DFT results

[r²SCAN] Zr₄Ir₂N [Fd-3m, #227] (remark: metallic, and in good metals electrons carry most of the heat): bulk over shear modulus = 2.46, longitudinal sound speed = 5.34 km/s, transverse sound speed = 2.74 km/s, mean sound speed = 3.07 km/s, Debye temperature = 354 K, minimum lattice thermal conductivity = 0.91 W/(m K)
[r2SCAN+U] Ni3Cr(PO4)4 [Pm]: volume = 10.7 Å³ per atom